Relaxed structures from a DFT study of interstitial Au at the Frank partial of interstitial type in Si (Fd-3m)

They can include metastable forms and reference structures, such as a clean host or a free molecule. Learned potentials proposed many of the starting structures, and made any amorphous part.

The defect in the dipole's cell (AuSi624, charge -1), relaxed in r2SCAN:
625
Lattice="20.0514 -20.3168 -0.0005 20.2121 20.3168 -0.0013 0 0 15.3992" pbc="T T T"
Si 25.352 -12.407 0.018
Si 18.641 -9.758 0.017
Si 14.11 -9.148 0.005
Si 20.89 -9.017 0.037
Si 14.134 -6.756 0.044
Si 25.557 6.834 0.017
Si 18.808 9.02 0.037
Si 21.056 9.773 0.016
Si 14.341 12.39 0.015
Si 25.366 -10.068 0.053
Si 27.652 -9.547 0.096
Si 27.649 -7.171 0.107
Si 20.915 -6.667 0.075
Si 29.926 -6.633 0.095
Si 23.194 -5.989 0.093
Si 16.368 -5.891 0.066
Si 29.946 -4.264 0.112
Si 23.235 -3.614 0.131
Si 16.384 -3.513 0.116
Si 11.805 -2.799 0.12
Si 18.66 -2.738 0.124
Si 21.045 2.748 0.125
Si 27.898 2.813 0.134
Si 23.323 3.529 0.116
Si 16.459 3.604 0.136
Si 23.338 5.914 0.063
Si 16.504 5.979 0.097
Si 9.779 6.552 0.129
Si 18.782 6.669 0.075
Si 12.046 7.129 0.116
Si 12.045 9.507 0.095
Si 14.328 10.047 0.054
Si 25.52 -2.92 0.157
Si 18.712 -0.366 0.187
Si 20.985 0.373 0.184
Si 14.172 2.893 0.165
Si 9.758 4.158 0.175
Si 25.497 -0.497 0.265
Si 14.18 0.476 0.278
Si 11.919 -0.29 0.425
Si 27.748 0.246 0.427
Si 8.296 -1.333 1.472
Si 31.35 1.363 1.472
Si 6.009 -1.132 1.598
Si 33.642 1.155 1.608
Si 35.819 -1.942 1.746
Si 33.705 -1.11 1.679
Si 5.948 1.128 1.655
Si 3.837 1.955 1.74
Si 37.795 1.983 1.737
Si 22.078 18.353 1.734
Si 19.731 -19.145 1.753
Si 17.547 -15.991 1.841
Si 6.393 -4.758 1.842
Si 8.511 -3.626 1.842
Si 33.293 4.807 1.847
Si 22.131 16.011 1.836
Si 19.929 19.16 1.754
Si 24.112 -16.064 1.87
Si 19.744 -15.206 1.857
Si 26.439 -13.26 1.943
Si 13.075 -13.178 1.871
Si 19.742 -12.876 1.898
Si 15.259 -12.214 1.888
Si 21.977 -12.157 1.918
Si 15.268 -9.855 1.927
Si 10.809 -9.538 1.893
Si 17.497 -9.012 1.946
Si 10.864 -7.169 1.886
Si 33.332 -4.747 1.887
Si 35.623 -4.247 1.867
Si 31.171 3.684 1.87
Si 6.358 4.734 1.898
Si 26.705 6.121 1.94
Si 28.841 7.261 1.885
Si 22.206 9.036 1.944
Si 28.891 9.625 1.886
Si 24.432 9.901 1.922
Si 17.711 12.154 1.918
Si 24.441 12.257 1.886
Si 19.945 12.885 1.897
Si 13.254 13.243 1.938
Si 26.626 13.234 1.867
Si 19.937 15.217 1.854
Si 28.741 -10.457 2.027
Si 21.996 -9.825 1.959
Si 24.272 -9.213 1.981
Si 31.006 -7.527 2.027
Si 24.287 -6.857 2.014
Si 17.516 -6.65 1.987
Si 26.566 -6.259 2.038
Si 12.982 -6.006 1.971
Si 19.777 -5.886 2.004
Si 12.975 -3.577 2.034
Si 19.81 -3.521 2.044
Si 28.898 -3.348 2.05
Si 15.234 -2.726 2.049
Si 19.891 3.53 2.044
Si 26.695 3.718 1.968
Si 19.925 5.894 2.003
Si 13.114 6.2 2.044
Si 22.186 6.673 1.983
Si 15.395 6.823 2.019
Si 8.693 7.484 2.039
Si 15.417 9.186 1.983
Si 17.692 9.818 1.959
Si 10.96 10.418 2.024
Si 26.596 -3.868 2.066
Si 22.096 -2.802 2.06
Si 22.12 -0.421 2.115
Si 17.576 0.425 2.121
Si 24.48 2.748 2.052
Si 17.603 2.8 2.064
Si 10.794 3.153 2.135
Si 13.075 3.796 2.081
Si 15.311 -0.334 2.176
Si 24.383 0.339 2.161
Si 28.797 -0.985 2.296
Si 10.879 0.719 2.426
Si 30.794 -0.087 3.19
Si 8.825 -0.064 3.335
Si 5.03 -1.922 3.544
Si 34.634 1.964 3.54
Si 32.53 -1.621 3.613
Si 2.874 -1.157 3.648
Si 7.149 1.596 3.574
Si 20.747 -18.343 3.682
Si 36.823 -1.138 3.668
Si 2.834 1.155 3.664
Si 36.786 1.177 3.651
Si 18.912 18.358 3.683
Si 20.821 -16.002 3.777
Si 23.04 -15.268 3.798
Si 16.453 -15.219 3.772
Si 23.07 -12.956 3.841
Si 16.418 -12.896 3.812
Si 18.632 -12.101 3.828
Si 11.982 -10.148 3.82
Si 7.587 -7.688 3.798
Si 9.717 -6.522 3.804
Si 5.187 -4.21 3.757
Si 9.738 -4.137 3.791
Si 32.246 -3.912 3.813
Si 7.444 3.879 3.82
Si 34.492 4.255 3.765
Si 30.038 4.415 3.819
Si 30.058 6.749 3.81
Si 32.169 7.835 3.801
Si 27.747 10.269 3.819
Si 21.059 12.115 3.825
Si 23.272 12.927 3.808
Si 16.618 12.957 3.84
Si 23.23 15.248 3.766
Si 16.642 15.273 3.796
Si 18.857 16.014 3.774
Si 25.352 -12.406 3.869
Si 25.367 -10.066 3.906
Si 18.636 -9.762 3.869
Si 14.132 -9.112 3.856
Si 20.883 -9.028 3.888
Si 14.146 -6.732 3.894
Si 20.903 -6.682 3.927
Si 23.178 -6.018 3.945
Si 16.377 -5.878 3.916
Si 23.336 5.918 3.913
Si 16.504 5.979 3.947
Si 18.783 6.67 3.926
Si 25.56 6.811 3.889
Si 18.808 9.021 3.887
Si 25.589 9.199 3.853
Si 12.045 9.507 3.947
Si 21.057 9.773 3.866
Si 14.327 10.048 3.905
Si 14.34 12.392 3.867
Si 27.654 -9.545 3.95
Si 27.65 -7.168 3.964
Si 29.922 -6.609 3.972
Si 29.938 -4.228 4.004
Si 23.208 -3.654 3.981
Si 16.391 -3.503 3.967
Si 25.487 -2.977 4.005
Si 11.806 -2.799 3.97
Si 18.666 -2.732 3.975
Si 18.716 -0.363 4.038
Si 20.99 0.377 4.034
Si 21.043 2.749 3.973
Si 14.172 2.895 4.015
Si 27.89 3.416 3.954
Si 23.316 3.535 3.96
Si 16.459 3.605 3.987
Si 9.758 4.159 4.025
Si 9.779 6.552 3.98
Si 12.046 7.129 3.966
Si 25.421 -0.578 4.113
Si 14.18 0.477 4.129
Au 29.22 1.494 4.236
Si 27.724 -0.381 4.283
Si 11.92 -0.289 4.276
Si 8.296 -1.333 5.322
Si 6.008 -1.133 5.447
Si 33.657 1.154 5.431
Si 31.389 1.465 5.448
Si 33.71 -1.107 5.538
Si 5.947 1.128 5.504
Si 19.733 -19.145 5.602
Si 35.823 -1.941 5.595
Si 3.836 1.955 5.589
Si 37.798 1.984 5.586
Si 22.078 18.353 5.582
Si 19.93 19.161 5.601
Si 24.112 -16.064 5.72
Si 17.548 -15.99 5.69
Si 19.745 -15.204 5.707
Si 13.094 -13.138 5.728
Si 19.743 -12.873 5.749
Si 15.273 -12.192 5.745
Si 10.809 -9.535 5.746
Si 10.867 -7.167 5.741
Si 6.393 -4.758 5.692
Si 33.33 -4.747 5.748
Si 35.621 -4.245 5.718
Si 8.511 -3.625 5.692
Si 31.214 3.781 5.743
Si 6.358 4.734 5.748
Si 33.33 4.861 5.71
Si 28.832 7.267 5.746
Si 28.893 9.629 5.75
Si 24.442 12.258 5.737
Si 19.945 12.886 5.746
Si 26.627 13.234 5.718
Si 19.937 15.218 5.703
Si 22.131 16.011 5.685
Si 26.439 -13.26 5.794
Si 21.98 -12.153 5.77
Si 15.277 -9.839 5.779
Si 22.001 -9.82 5.81
Si 24.278 -9.204 5.834
Si 17.503 -9.002 5.799
Si 17.52 -6.643 5.839
Si 12.983 -6.004 5.823
Si 26.698 6.124 5.848
Si 22.188 6.672 5.836
Si 22.207 9.036 5.795
Si 15.417 9.186 5.833
Si 17.692 9.818 5.809
Si 24.433 9.902 5.778
Si 17.711 12.154 5.767
Si 13.255 13.243 5.795
Si 28.741 -10.457 5.879
Si 31.008 -7.528 5.886
Si 24.297 -6.845 5.868
Si 26.579 -6.239 5.895
Si 19.781 -5.881 5.856
Si 26.612 -3.838 5.929
Si 12.976 -3.576 5.886
Si 19.814 -3.517 5.896
Si 22.1 -2.798 5.91
Si 15.235 -2.724 5.899
Si 17.604 2.801 5.914
Si 24.472 2.75 5.884
Si 19.892 3.53 5.895
Si 26.679 3.724 5.933
Si 13.075 3.796 5.931
Si 19.926 5.895 5.854
Si 13.114 6.2 5.894
Si 15.395 6.823 5.869
Si 8.694 7.483 5.89
Si 10.961 10.417 5.877
Si 28.917 -3.296 6.013
Si 22.129 -0.416 5.965
Si 15.312 -0.333 6.026
Si 24.392 0.345 6.018
Si 17.577 0.425 5.971
Si 10.794 3.153 5.985
Si 28.823 -0.925 6.347
Si 10.878 0.719 6.276
Si 8.824 -0.064 7.184
Si 30.847 0.07 7.22
Si 5.029 -1.922 7.394
Si 7.148 1.597 7.423
Si 34.629 1.955 7.389
Si 20.748 -18.343 7.531
Si 32.524 -1.588 7.463
Si 2.873 -1.156 7.497
Si 36.829 -1.138 7.517
Si 2.835 1.156 7.514
Si 36.784 1.178 7.497
Si 18.916 18.358 7.531
Si 20.822 -16.001 7.627
Si 23.04 -15.267 7.648
Si 16.464 -15.217 7.626
Si 5.186 -4.21 7.607
Si 9.737 -4.134 7.641
Si 34.508 4.249 7.617
Si 23.229 15.248 7.617
Si 16.643 15.272 7.645
Si 18.858 16.014 7.624
Si 23.072 -12.955 7.692
Si 16.425 -12.893 7.665
Si 25.353 -12.404 7.72
Si 18.639 -12.095 7.68
Si 11.954 -10.203 7.67
Si 18.645 -9.754 7.72
Si 14.112 -9.141 7.706
Si 20.894 -9.013 7.739
Si 7.587 -7.679 7.652
Si 14.135 -6.752 7.744
Si 9.717 -6.517 7.656
Si 32.249 -3.884 7.669
Si 7.444 3.879 7.67
Si 29.943 4.222 7.664
Si 29.977 6.598 7.658
Si 32.112 7.754 7.652
Si 18.808 9.021 7.736
Si 25.588 9.22 7.718
Si 21.056 9.773 7.716
Si 27.75 10.28 7.676
Si 21.059 12.115 7.675
Si 14.342 12.39 7.72
Si 23.271 12.927 7.659
Si 16.619 12.957 7.689
Si 25.369 -10.064 7.757
Si 27.656 -9.542 7.801
Si 27.656 -7.164 7.817
Si 20.919 -6.663 7.777
Si 29.933 -6.624 7.841
Si 23.198 -5.983 7.795
Si 16.369 -5.888 7.767
Si 23.242 -3.607 7.832
Si 16.386 -3.51 7.817
Si 11.806 -2.797 7.821
Si 18.663 -2.736 7.825
Si 21.045 2.748 7.823
Si 27.903 2.83 7.787
Si 23.322 3.529 7.81
Si 16.459 3.604 7.837
Si 23.339 5.915 7.765
Si 16.504 5.979 7.797
Si 9.779 6.552 7.83
Si 18.783 6.669 7.776
Si 25.555 6.839 7.765
Si 12.046 7.129 7.817
Si 12.046 9.507 7.8
Si 14.328 10.047 7.757
Si 29.954 -4.25 7.897
Si 25.528 -2.907 7.858
Si 18.716 -0.365 7.887
Si 20.99 0.374 7.884
Si 14.173 2.893 7.865
Si 9.758 4.158 7.875
Si 25.517 -0.484 7.965
Si 14.18 0.477 7.978
Si 11.919 -0.289 8.125
Si 27.78 0.274 8.095
Si 8.295 -1.332 9.172
Si 31.379 1.356 9.192
Si 6.007 -1.131 9.297
Si 33.667 1.156 9.302
Si 35.84 -1.946 9.447
Si 33.735 -1.107 9.381
Si 5.946 1.129 9.354
Si 3.834 1.955 9.44
Si 37.796 1.986 9.433
Si 22.077 18.355 9.432
Si 19.731 -19.144 9.451
Si 17.554 -15.988 9.544
Si 6.391 -4.755 9.544
Si 8.51 -3.624 9.542
Si 31.174 3.661 9.547
Si 33.292 4.797 9.546
Si 22.129 16.015 9.534
Si 19.928 19.162 9.453
Si 24.112 -16.064 9.57
Si 19.75 -15.202 9.559
Si 26.44 -13.26 9.644
Si 13.067 -13.19 9.57
Si 19.749 -12.87 9.6
Si 15.253 -12.219 9.591
Si 21.984 -12.148 9.62
Si 15.265 -9.86 9.627
Si 10.809 -9.547 9.595
Si 17.495 -9.013 9.647
Si 10.866 -7.175 9.589
Si 33.335 -4.738 9.595
Si 35.627 -4.248 9.57
Si 6.358 4.734 9.598
Si 28.832 7.24 9.592
Si 22.205 9.035 9.645
Si 28.897 9.614 9.597
Si 24.427 9.91 9.635
Si 17.711 12.154 9.617
Si 24.436 12.264 9.593
Si 19.944 12.886 9.596
Si 26.622 13.237 9.57
Si 13.257 13.25 9.644
Si 19.937 15.218 9.553
Si 28.743 -10.456 9.729
Si 22.007 -9.813 9.66
Si 24.284 -9.192 9.683
Si 31.012 -7.534 9.747
Si 24.307 -6.829 9.716
Si 17.517 -6.651 9.687
Si 26.589 -6.217 9.741
Si 12.981 -6.011 9.672
Si 19.779 -5.883 9.705
Si 12.974 -3.58 9.735
Si 19.814 -3.52 9.745
Si 15.232 -2.727 9.749
Si 24.478 2.74 9.74
Si 19.893 3.529 9.745
Si 26.735 3.601 9.717
Si 19.925 5.894 9.704
Si 26.727 6.048 9.663
Si 13.115 6.196 9.743
Si 22.187 6.669 9.685
Si 15.395 6.822 9.719
Si 8.694 7.484 9.74
Si 15.418 9.184 9.683
Si 17.692 9.817 9.658
Si 10.964 10.413 9.734
Si 26.625 -3.808 9.774
Si 28.904 -3.172 9.82
Si 22.101 -2.794 9.76
Si 22.129 -0.417 9.815
Si 17.576 0.424 9.82
Si 17.604 2.799 9.764
Si 10.794 3.152 9.835
Si 13.075 3.793 9.78
Si 15.311 -0.335 9.875
Si 24.394 0.342 9.863
Si 28.814 -0.723 10.109
Si 10.879 0.719 10.126
Si 8.824 -0.063 11.034
Si 30.851 0.079 11.043
Si 5.027 -1.918 11.244
Si 32.526 -1.584 11.295
Si 2.87 -1.155 11.349
Si 7.147 1.596 11.273
Si 34.642 1.948 11.251
Si 20.744 -18.342 11.382
Si 36.834 -1.139 11.371
Si 2.831 1.156 11.364
Si 36.795 1.176 11.351
Si 18.92 18.357 11.385
Si 20.824 -16 11.478
Si 23.043 -15.266 11.498
Si 16.453 -15.22 11.471
Si 23.075 -12.953 11.541
Si 16.419 -12.898 11.511
Si 18.635 -12.097 11.528
Si 11.953 -10.214 11.519
Si 9.713 -6.526 11.504
Si 5.183 -4.205 11.457
Si 9.733 -4.139 11.49
Si 32.248 -3.876 11.514
Si 7.443 3.878 11.519
Si 29.954 4.179 11.495
Si 34.495 4.24 11.461
Si 29.982 6.572 11.503
Si 32.111 7.739 11.498
Si 27.746 10.263 11.52
Si 21.057 12.115 11.525
Si 27.793 12.625 11.498
Si 23.264 12.938 11.508
Si 16.621 12.955 11.54
Si 16.648 15.27 11.497
Si 23.225 15.257 11.466
Si 18.861 16.013 11.475
Si 25.355 -12.4 11.568
Si 25.372 -10.058 11.605
Si 18.642 -9.756 11.568
Si 27.659 -9.535 11.648
Si 14.11 -9.148 11.555
Si 20.893 -9.013 11.587
Si 14.134 -6.757 11.593
Si 20.92 -6.663 11.625
Si 23.2 -5.98 11.644
Si 16.368 -5.891 11.615
Si 23.34 5.909 11.613
Si 16.503 5.977 11.647
Si 18.781 6.669 11.625
Si 25.574 6.784 11.589
Si 18.806 9.021 11.586
Si 25.591 9.183 11.552
Si 12.05 9.494 11.647
Si 21.054 9.773 11.566
Si 14.329 10.048 11.605
Si 14.344 12.392 11.568
Si 27.656 -7.154 11.662
Si 29.922 -6.577 11.671
Si 29.937 -4.176 11.711
Si 23.243 -3.604 11.682
Si 16.385 -3.512 11.666
Si 25.53 -2.898 11.707
Si 11.803 -2.802 11.67
Si 18.662 -2.738 11.674
Si 18.714 -0.366 11.736
Si 20.988 0.374 11.732
Si 21.046 2.747 11.673
Si 27.894 2.823 11.663
Si 14.172 2.892 11.715
Si 23.325 3.526 11.661
Si 16.459 3.603 11.686
Si 9.758 4.157 11.725
Si 9.78 6.55 11.679
Si 12.048 7.121 11.665
Si 25.517 -0.476 11.817
Si 14.179 0.475 11.828
Si 11.918 -0.292 11.975
Si 27.775 0.292 11.961
Si 8.295 -1.331 13.021
Si 31.372 1.362 13.018
Si 6.007 -1.131 13.147
Si 33.717 -1.11 13.231
Si 5.946 1.129 13.204
Si 33.659 1.154 13.153
Si 19.732 -19.144 13.305
Si 35.828 -1.944 13.295
Si 3.834 1.954 13.289
Si 37.796 1.984 13.29
Si 22.078 18.355 13.286
Si 19.929 19.162 13.306
Si 24.113 -16.065 13.42
Si 17.548 -15.99 13.39
Si 19.745 -15.203 13.406
Si 13.068 -13.192 13.42
Si 19.746 -12.872 13.448
Si 15.252 -12.22 13.44
Si 10.808 -9.555 13.443
Si 10.863 -7.18 13.438
Si 6.39 -4.754 13.39
Si 33.333 -4.738 13.441
Si 35.626 -4.247 13.416
Si 8.509 -3.623 13.391
Si 31.176 3.661 13.398
Si 6.359 4.733 13.448
Si 33.293 4.796 13.396
Si 28.837 7.223 13.44
Si 28.894 9.602 13.442
Si 24.437 12.263 13.43
Si 19.945 12.886 13.447
Si 26.621 13.239 13.415
Si 19.938 15.217 13.404
Si 22.13 16.015 13.388
Si 26.44 -13.261 13.492
Si 21.982 -12.149 13.468
Si 15.265 -9.862 13.476
Si 22.005 -9.815 13.508
Si 24.282 -9.194 13.531
Si 17.495 -9.014 13.496
Si 17.515 -6.653 13.536
Si 12.979 -6.015 13.521
Si 26.726 6.045 13.522
Si 22.187 6.669 13.533
Si 22.205 9.034 13.493
Si 15.418 9.184 13.532
Si 17.692 9.817 13.509
Si 24.427 9.908 13.463
Si 17.711 12.153 13.468
Si 13.255 13.25 13.49
Si 28.742 -10.458 13.574
Si 31.011 -7.537 13.564
Si 24.305 -6.831 13.565
Si 26.587 -6.22 13.589
Si 19.777 -5.885 13.553
Si 26.622 -3.813 13.621
Si 12.972 -3.583 13.584
Si 19.812 -3.521 13.594
Si 22.098 -2.796 13.609
Si 15.232 -2.729 13.598
Si 24.474 2.738 13.598
Si 17.604 2.799 13.614
Si 19.893 3.529 13.594
Si 26.732 3.596 13.589
Si 13.075 3.793 13.631
Si 19.925 5.893 13.553
Si 13.115 6.196 13.595
Si 15.394 6.822 13.568
Si 8.694 7.483 13.588
Si 10.963 10.41 13.566
Si 28.902 -3.174 13.669
Si 22.122 -0.419 13.665
Si 15.309 -0.336 13.725
Si 24.385 0.339 13.714
Si 17.575 0.423 13.669
Si 10.794 3.153 13.684
Si 28.802 -0.726 13.966
Si 10.878 0.719 13.975
Si 8.824 -0.064 14.884
Si 30.842 0.095 14.876
Si 5.03 -1.921 15.095
Si 32.504 -1.585 15.146
Si 7.148 1.597 15.123
Si 34.627 1.949 15.105
Si 20.748 -18.343 15.233
Si 2.874 -1.156 15.2
Si 36.824 -1.14 15.22
Si 2.835 1.156 15.215
Si 36.783 1.175 15.203
Si 18.913 18.357 15.235
Si 20.821 -16.002 15.326
Si 23.039 -15.269 15.347
Si 16.454 -15.221 15.32
Si 7.585 -7.681 15.343
Si 5.186 -4.209 15.308
Si 9.735 -4.134 15.338
Si 34.495 4.243 15.314
Si 32.114 7.741 15.349
Si 23.229 15.248 15.316
Si 16.644 15.272 15.345
Si 18.858 16.014 15.324
Si 23.07 -12.957 15.39
Si 16.421 -12.897 15.359
Si 18.635 -12.098 15.376
Si 11.952 -10.211 15.37
Si 9.715 -6.519 15.35
Si 32.245 -3.885 15.361
Si 7.444 3.879 15.37
Si 29.959 4.179 15.351
Si 29.986 6.574 15.358
Si 25.585 9.215 15.387
Si 27.748 10.275 15.36
Si 21.059 12.115 15.375
Si 23.271 12.927 15.357
Si 16.618 12.957 15.389
